Computed values

* Zn₂InAl₃O₈ (No. 166), under an applied pressure of 4 GPa: r²SCAN+D3(BJ) computed VBM–CBM gap 3.57 eV